1. Cd1 Cr1 O2 (P2$_1$/m): DFT-PBE energy of formation -1.14 eV per atom
2. Al1 Ba2 Nb1 O6 (P4/mmm): DFT-PBE energy of formation -2.88 eV per atom
3. Sn3SiGe4 (Cm), -1% biaxial strain in the (001) plane: GFN1-xTB (tight binding) energy relative to the unstrained cell 1.523 meV/atom, mean in-plane stress, positive in tension -0.917 GPa
4. Mo3 Nb1 S7 Se1 (P3m1), at 2 GPa: GFN1-xTB (tight binding) volume 17.0 Å³ per atom
5. Mo1 Ta3 (P4/mmm), -2.25% biaxial strain in the (001) plane, other dimensions held: DFT-PBE density of states within about 0.2 eV of the Fermi level 1.034 states/eV per atom
6. Al2 Co1 Ni1 (P3m1): MACE-MPA-0 (machine-learned potential) (remark: without LO-TO splitting) top optical phonon 351 cm⁻¹
7. Si6 Ti1 V2 (C222): DFT (LDA) (remark: without LO-TO splitting) top optical phonon 435 cm⁻¹
8. CsPt2Te3 (R-3m): BLYP volume 36.4 Å³ per atom
9. Li2 N2 Sn1 (P$\bar{3}$m1), +2.25% shear strain between [0001] and [1-100]: DFT-PBEsol (remark: without LO-TO splitting) top optical phonon 575 cm⁻¹
10. Pb1 Se1 Te1 Zn1 (P3m1): GW (G0W0@PBE) calculated band gap 1.02 eV
11. O8 Si3 Zr1 (P$\bar{4}$m2), on the lattice of GeSi3O8: PBE0@PBE calculated smallest direct gap 7.338 eV
12. ω-Ti: DFT-PBE lowest optical phonon at the zone centre (negative if imaginary) 136.3 cm⁻¹
13. Ni1 O3 Sb1 (R3): DFT-PBE volume 12.0 Å³ per atom
14. Ba1 Hf2 O6 Sr1 (P4/mmm), +2.4% uniaxial strain along [110]: GLLB-SC calculated smallest direct gap 6.821 eV
15. Pt7 Sb1 (Fm$\bar{3}$m): DFT-PBE (remark: doubtful: it includes the strain energy of another functional's geometry) energy of formation -0.05 eV per atom
16. C1 W1 (Cmcm), on the lattice of WB: DFT-PBEsol mean distance to the nearest neighbour 2.042 Å, mean distance from the C site to its 2 nearest neighbours 2.124 Å